Q: What does DFT-r2SCAN give for a neutral vacant Ti site in Ir2TiCaGe (I-4m2, No. 119) (25-atom supercell, elemental reference states)?
A: The formation energy is 2.72 eV.

Q: What does DFT-r2SCAN give for a neutral vacant Rh site (site 2 of 2) in Rh2Sb (Pnma, No. 62) (supercell of 24 atoms)?
A: The mean outward shift of the defect site's first shell of neighbours is -0.034 Å and the largest shift of a host atom is 0.118 Å.